DFT results

Task: estimate the r²SCAN result for Ca3Cd2Ga [P-3m1].
Answer: formation energy -0.4 eV per atom